First-principles data

When Ag2ZnSnS4 [Pc] is calculated with PBEsol, the volume is 22 Å³/atom. We ran mBJ on Ca2ScNbO6 [R-3] (on the lattice of Sr2ScNbO6) and found that its computed smallest direct gap is 4.173 eV. When BaCdCO3F2 [P63/m] is calculated with PBEsol, the hole mass (harmonic mean over directions) is 2.413 m_e, the shear modulus (Hill average) is 26.95 GPa, the Young's modulus (Hill average) is 70.65 GPa, the elastic constant C11 is 125.5 GPa and the elastic constant C12 is 74.41 GPa. We ran PET-OMat-S (machine-learned potential) on Ta3Nb4 [I4/mmm] ((110) biaxial strain, ε = -1.5%) and found that its volume is 18 Å³/atom. When ordered Ta0.75Nb0.25CoSi [P-43m] is calculated with GAM, the bulk modulus is 218 GPa. We ran MACE-MPA-0 (machine-learned potential) on InGa2BP4 [R3m] and found that its volume is 20 Å³/atom. When KLuTe2 [R-3m] is calculated with r2SCAN+D3(BJ), the computed band gap is 1.7 eV. We ran HSE06 on rubidium hexafluoroantimonate (RbSbF6) [Fm-3m] (in the unit cell of CsSbF6) and found that its computed smallest direct gap is 7.814 eV.